Computed values

At the r2SCAN level, CaNiS3U (#63) shows a mean electron effective mass of 4.90 electron masses.
According to r2SCAN+rVV10, Se3SiSn (#162) has a plasma frequency of 2.40 eV, a rms Fermi velocity of 3.82 ×10⁵ m/s, a resistivity times mean free path of 38.1 ×10⁻¹⁶ Ω m², a lowest plasma frequency of 2.26 eV, a highest plasma frequency of 2.47 eV and a resistivity times mean free path along best axis of 37.3 ×10⁻¹⁶ Ω m².
At the r2SCAN level, Ag4AlCaZn2 (#166) shows a quadrupole coupling size (Zn) of 9.46 MHz, a highest NQR line (Zn) of 2.84 MHz, a field gradient Vzz (Al) of 0.22 ×10²¹ V/m², a field gradient's asymmetry (Al) of 0.00, a quadrupole coupling size (Al) of 0.792 MHz and a highest NQR line (Al) of 0.238 MHz.
According to r2SCAN, Co2Pd (#227) has a wavelength (dip in reflectance) of 740 nm and a reflectance (dip in reflectance) of 50 %.
According to HSE06, CrGeO5Y (#55) has a computed least direct gap of 4.84 eV.
According to r2SCAN+rVV10, Mn2PaSe6Tl3 (#12) has a formation energy of -1.0 eV per atom.
At the r2SCAN level, Sr2MgPd4Ga3 (P-4m2) shows a quadrupole coupling size (Mg) of 3.81 MHz and a highest NQR line (Mg) of 1.14 MHz.
At the r2SCAN+U level, BaCaCrF7 (#14) shows an electron mass (along a) of 6.9 m_e, an electron mass (along b) of 14 m_e and an electron mass (normal to the ab plane) of 20 m_e.